Simulation summary

trigonal intermetallic Au₆CuInSn₈ (P3̄m1) / BEEF-vdW (remark: doubtful) / density of states within about 0.4 eV of the Fermi level: 0.399 states/eV per atom
hexagonal intermetallic SrMg₆Zn₄ (P6̄m2), neutral native magnesium interstitial (Mgᵢ), 33 atoms per supercell / PBEsol / density of states within about 0.4 eV of the Fermi level: 0.367 states/eV per atom
In4Sn4BiSb3 (P-43m) / PBEsol (remark: doubtful) / density of states within about 0.4 eV of the Fermi level: 0.337 states/eV per atom
tetragonal neptunium nickel silicide (NpNi₂Si₂) (I4/mmm) / PBEsol / density of states within about 0.4 eV of the Fermi level: 1.685 states/eV per atom / largest spin moment on one atom: 3.219 μB
BiInNi2O6 (R3), Sn substituting for Bi, 1 in 4 / PBEsol / density of states within about 0.4 eV of the Fermi level: 0.406 states/eV per atom / spin polarisation near the Fermi level: -4.88 % / net spin moment of the cell: 1.926 μB / largest spin moment on one atom: 1.239 μB
orthorhombic intermetallic TiV₃In₂ (Amm2) / HSE06 / density of states within about 0.4 eV of the Fermi level: 0.621 states/eV per atom / shear modulus (Hill average): 73.00 GPa / Young's modulus (Hill average): 186.1 GPa / energy of mixing from V2In and Ti2In in the I4/mmm structure: 67.11 meV/atom / Poisson's ratio (Hill average): 0.275 / longitudinal speed of sound in a polycrystal: 5.674 km/s
cubic intermetallic TiNi₇ (Fm3̄m) / r2SCAN+rVV10 / density of states within about 0.4 eV of the Fermi level: 0.950 states/eV per atom / spin polarisation near the Fermi level: -64.49 % / largest spin moment on one atom: 0.977 μB
ScHfPd6 (P4/mmm), Co substituting for Pd (next to 8 Pd and 4 Sc), 1 in 24 / vdW-DF2 (remark: doubtful) / density of states within about 0.4 eV of the Fermi level: 0.342 states/eV per atom
orthorhombic tungsten carbide (W₂C) (Pbcn), chromium incorporated on the tungsten sublattice (Cr_W), 1-in-16 replacement / TM / density of states within about 0.4 eV of the Fermi level: 0.520 states/eV per atom
orthorhombic H₂I₃ (Fdd2), sulfur incorporated on the iodine sublattice (S_I) (site 1 of 2), 1-in-18 replacement / PBEsol+D3(BJ) (remark: doubtful) / density of states within about 0.4 eV of the Fermi level: 0.476 states/eV per atom
trigonal ordered HfSSe₀.₇₅Te₀.₂₅ (P3m1) / HSE06+D3(BJ) / density of states within about 0.4 eV of the Fermi level: 0.151 states/eV per atom
trigonal hafnium molybdenum silicide (HfMoSi) (P31m) / PBEsol / density of states within about 0.4 eV of the Fermi level: 0.854 states/eV per atom
La2Ag3Cu (Pmm2) / BLYP / density of states within about 0.4 eV of the Fermi level: 0.762 states/eV per atom
Ta2Ru (Cmcm), neutral Ta vacancy (next to 6 Ru and 8 Ta), 36-atom cell / r2SCAN+SOC / density of states within about 0.4 eV of the Fermi level: 0.584 states/eV per atom
tetragonal BaAg₂BSe₄ (I4̄2m) / r2SCAN+rVV10 / density of states within about 0.4 eV of the Fermi level: 0.328 states/eV per atom
tetragonal intermetallic Au₅Cu₄Al (P4/mmm), neutral antisite gold on the copper sublattice (Au_Cu) (next to 1 Al, 8 Au and 5 Cu), 40 atoms per supercell / optPBE-vdW / density of states within about 0.4 eV of the Fermi level: 0.286 states/eV per atom
orthorhombic calcium copper oxide (Ca₂CuO₃) (Immm), chlorine incorporated on the oxygen sublattice (Cl_O) (next to 2 Cu), 1-in-15 replacement / r2SCAN+D3(BJ) / density of states within about 0.4 eV of the Fermi level: 0.154 states/eV per atom
A15 Nb₃Au, bismuth incorporated on the niobium sublattice (Bi_Nb), 1-in-24 replacement / AM05 / density of states within about 0.4 eV of the Fermi level: 1.078 states/eV per atom
Ir4CuGa3 (I4/mmm), neutral Cu vacancy, 32-atom cell / HSE06 / density of states within about 0.4 eV of the Fermi level: 0.243 states/eV per atom
Ca4Cu (P-1), neutral Ca vacancy (10-fold site), 30-atom cell / PBEsol / density of states within about 0.4 eV of the Fermi level: 0.995 states/eV per atom
Nb2C (P-3m1), Ge substituting for C, 1 in 9 / AM05 / density of states within about 0.4 eV of the Fermi level: 0.552 states/eV per atom
beta-MoGe₂, tantalum incorporated on the germanium sublattice (Ta_Ge), 1-in-18 replacement / HSE06 / density of states within about 0.4 eV of the Fermi level: 0.193 states/eV per atom
cubic intermetallic PuCo₂ (Fd3̄m), ruthenium incorporated on the cobalt sublattice (Ru_Co), x_Ru = 6.25% / PBEsol (remark: doubtful) / density of states within about 0.4 eV of the Fermi level: 2.259 states/eV per atom / spin polarisation near the Fermi level: 71.16 % / net spin moment of the cell: 26.18 μB / largest spin moment on one atom: 4.474 μB
Y6PtTe3S2 (C2/m), Br substituting for Te (site 1 of 2), 1 in 12 / PBEsol / density of states within about 0.4 eV of the Fermi level: 0.489 states/eV per atom